Simulation summary

compound; system; functional; remark; reaction energy per added molecule (from 4 to 4.7 per nm²) [eV]; reaction energy per added molecule (from 4.7 to 5.4 per nm²) [eV]; reaction energy per added molecule (from 5.4 to 6.1 per nm²) [eV]
bare Cu(111); inhibitor layer of butylphosphonic acid (bound by BuPO3H2 → PC4H10O3* + ½ H2), 1.48 nm² cell; r2SCAN+rVV10; this method missed its lab check on layers' densities and losses; -2.03; -0.71; 0.37